{"compound": "wurtzite Al0.67Sc0.33N with Ti on 18.8% of the cation sites and compensating vacancies on 6.25% of the cation sites", "system": "stress-free, one quasi-random Al20Sc16Ti9N48 cell", "method": "r2SCAN+rVV10", "mean BEC of Al perpendicular to c [e]": 2.78, "average Born effective charge of Al along the c axis [e]": 3.12, "mean BEC of Sc perpendicular to c [e]": 3.13, "average Born effective charge of Sc along the c axis [e]": 3.78, "mean BEC of Ti perpendicular to c [e]": 4.01, "average Born effective charge of Ti along the c axis [e]": 4.62}
{"compound": "isolated system of one neutral zirconium atom and one neutral indium atom", "system": "lowest electronic state found, head-on collision, vs. center-of-mass energy", "method": "scalar-relativistic Hartree-Fock", "remark": "not checked against measurements", "minimum interatomic separation R_min in a collision at 1000 eV [Å]": 0.696, "minimum interatomic separation R_min in a collision at 3000 eV [Å]": 0.4912}
{"compound": "polar o-ZrO2 with 3.12% of the cations replaced by Ca and 1.56% of the O sites left vacant as compensation", "system": "(001) epitaxial film, biaxial strain of +1%, alloy modelled by one Zr31CaO63 SQS, spatially uniform switching via a tetragonal structure", "method": "PBEsol", "remark": "not checked against measurements", "polarisation switching barrier [meV per formula unit]": 33.4, "ΔE between final and initial polarization states, E_final − E_initial, with dopants kept on their original sites [meV per formula unit]": 11.1, "spontaneous polarization Ps (half the switched charge along c) [μC/cm²]": 46.2}
{"compound": "gas-phase dissociation SnMe3(OSiMe3)⁻ → SnMe2(OSiMe3) + CH3⁻", "method": "ωB97M-V//ωB97X-D3(BJ)", "remark": "not checked against measurements; the ion is at best metastable", "0 K dissociation energy [eV]": 2.71}